Calculated properties

Compound; Space group; Case; Method; γ_surf [J m⁻²]
trigonal In₂GaNSb₂; P3m1, #156; (112̄0) surface, 8.2 Å thick; r²SCAN; 0.2